DFT results

LaNbP2 in R-3m by hybrid DFT (HSE06) (remark: doubtful: it includes the strain energy of another functional's geometry) → enthalpy of formation -1.23 eV atom⁻¹